Computed values

Compound & Symmetry & Functional & Photoluminescence (PL) emission energy of divalent manganese from r2SCAN with a Hubbard U correction [eV] \\
\hline
CdInBr3 & Pnma & r2SCAN+U, scaled to measurement & 1.95 \\